Computed values

## AuSr<sub>2</sub>GeSi<sub>2</sub> [Fmmm]
r2SCAN results
shear modulus: 49.3 GPa
Young's modulus: 118 GPa
Poisson ratio: 0.20
density: 5.77 g/cm³
hydrostatic bulk modulus: 63.1 GPa
universal anisotropy index: 0.56

## W<sub>3</sub>V<sub>2</sub> [P-1]
r2SCAN results
shear modulus: 94.6 GPa
Young's modulus: 254 GPa
Poisson ratio: 0.34
density: 14.6 g/cm³
hydrostatic bulk modulus: 270 GPa
universal anisotropy index: 0.34

## Mg2ZnBi2 [Ibam]
r²SCAN+rVV10 results
shear modulus: 17.9 GPa
Young's modulus: 47.5 GPa
Poisson ratio: 0.32
density: 7.06 g/cm³
hydrostatic bulk modulus: 44.3 GPa
universal anisotropy index: 1.6

## Sb<sub>3</sub>Te [R-3m]
r²SCAN+rVV10 results
shear modulus: 19.4 GPa
Young's modulus: 52.6 GPa
Poisson ratio: 0.36
density: 6.85 g/cm³
hydrostatic bulk modulus: 60.5 GPa
universal anisotropy index: 5.9

## SnHgAg<sub>2</sub>Te<sub>4</sub> [I-42m]
r²SCAN+rVV10 results
shear modulus: 12.6 GPa
Young's modulus: 34.5 GPa
Poisson ratio: 0.37
density: 6.51 g/cm³
hydrostatic bulk modulus: 44.2 GPa
universal anisotropy index: 1.1

## C<sub>2</sub>H<sub>8</sub>AgClN<sub>2</sub>O<sub>4</sub> [P2<sub>1</sub>/c]
r²SCAN+rVV10 results
shear modulus: 9.6 GPa
Young's modulus: 25.3 GPa
Poisson ratio: 0.31
density: 2.73 g/cm³
hydrostatic bulk modulus: 22.1 GPa
universal anisotropy index: 0.39

## BaGe<sub>2</sub>As<sub>2</sub> [P4<sub>2</sub>mc]
r²SCAN+rVV10 results
shear modulus: 32.7 GPa
Young's modulus: 81.1 GPa
Poisson ratio: 0.24
density: 5.43 g/cm³
hydrostatic bulk modulus: 51.8 GPa
universal anisotropy index: 0.19
measured: density = 5.37 g/cm³ (single crystal, measured density)

## BaSeS<sub>2</sub> [C2/c]
r²SCAN+rVV10 results
shear modulus: 11.8 GPa
Young's modulus: 29.6 GPa
Poisson ratio: 0.25
density: 4.20 g/cm³
hydrostatic bulk modulus: 13.8 GPa
universal anisotropy index: 2.9